Calculated properties

1. Ru2CoAl3 (P-3m1, #164), silver substituting for ruthenium (Ag_{Ru}), 1 out of 12: r2SCAN average DOS within approximately ±0.4 eV of the Fermi level 0.526 states/eV per atom
2. Mg2AuZn3 (R-3m, #166): LDA average DOS within approximately ±0.4 eV of the Fermi level 0.237 states/eV per atom
3. Ag2SnSSe2 (Cmc21, #36), (010) surface, 7.2 Å thick film: HSE06 ionization energy 6.06 eV
4. LaCoO3 (lanthanum cobaltite) (Pnma, #62), (100) surface, 10.6 Å thick film: HSE06 (remark: doubtful: it includes the strain energy of another functional's geometry) specific surface energy 1.16 J/m²
5. ZnAl2Se4 (zinc aluminum selenide) (Fd-3m, #227): PBEsol G_VRH 36.18 GPa, modulus of elasticity (Hill average) 93.41 GPa, second-order elastic constant C11 101.8 GPa, second-order elastic constant C12 60.75 GPa, second-order elastic constant C44 52.86 GPa, Voigt-Reuss-Hill Poisson ratio ν_VRH 0.291
6. HfO2 (Pbcn), (010) surface, 11.4 Å film: SevenNet-l3i5 (machine-learned potential) specific surface energy 1.19 J/m²
7. TaMoN2 (P-6m2, #187), (11-20) surface, 4.3 Å thick film: BEEF-vdW electron work function 4.09 eV
8. MoIr8 (I4/mmm): r2SCAN lattice parameter along the a axis 8.181 Å, lattice constant c 3.848 Å, density 21.07 g/cm³, average nearest-neighbour interatomic distance 2.690 Å, shortest interatomic distance 2.665 Å